First-principles data

According to r2SCAN ΔSCF on r2SCAN+rVV10 geometries, a Ga atom (bonded to 3 C, and to N of the surface) of intact adsorbed GaEt3 on distorted cubic TaN(100) without adsorbates (at a coverage of 0.65/nm²) (remark: not checked against measurements; the thin slab distorts; the surface is metastable, as it has a lower form; the slab is probably too thin, so it may be 0.4 eV off) has a ΔBE Ga 2p3/2 + φ (ref. Ga bonded to 3 C in gaseous GaEt3, φ of the adsorbate-free surface) of -2.37 eV, an initial-state part of the Ga 2p3/2 shift (relative to Ga bonded to 3 C in gaseous GaEt3, after adding the adsorbate-free surface's work function) of -0.23 eV and a final-state (screening) part of the Ga 2p3/2 shift (relative to Ga bonded to 3 C in gaseous GaEt3, after adding the adsorbate-free surface's work function) of -2.14 eV.
At the r2SCAN ΔSCF on r2SCAN+rVV10 geometries level, a surface Ga atom (bonded to 4 O, and to N of the adsorbate; 0.2 Å below the adsorbate-free surface's top heavy atom) beside reacted SiMe2(NMe2)2 (split into C4H12NSi (on Ga and O) and C2H6N (on Ga)) on adsorbate-free β-Ga2O3(010) (at a coverage of 0.73/nm²) (remark: its lab check passed, but had no case like this; the surface is metastable, as it has a lower form; other products may be lower) shows a Ga 2p3/2 core-level shift with respect to the substrate line of 0.06 eV, a ΔBE_initial(Ga 2p3/2) vs. substrate peak of 0.16 eV and a final-state (screening) contribution to the Ga 2p3/2 binding energy shift from the substrate line of -0.10 eV.
According to r2SCAN ΔSCF on r2SCAN+rVV10 geometries, a surface Ga atom (bonded to 3 As, and to N of the adsorbate; 0.2 Å below the adsorbate-free surface's top heavy atom; one of 2 alike) beside intact adsorbed Zr(NMe2)4 on pristine GaAs(110) (at a coverage of 0.74/nm²) (remark: its lab check passed, but had no case like this) has a Ga 2p3/2 core-level shift with respect to the substrate line of -0.01 eV, a ΔBE_initial(Ga 2p3/2) vs. substrate peak of -0.26 eV and a final-state (screening) contribution to the Ga 2p3/2 binding energy shift from the substrate line of 0.25 eV.
According to PBEsol ΔSCF on r2SCAN+rVV10 geometries, a surface Ga atom (bonded to 3 N, and to O of the adsorbate; level with the adsorbate-free surface's top heavy atom) beside intact adsorbed N2O on pristine GaN(10-10) (at a coverage of 1.01/nm²) (remark: its lab check passed, but had no case like this) has a Ga 2p3/2 core-level shift with respect to the substrate line of 0.39 eV.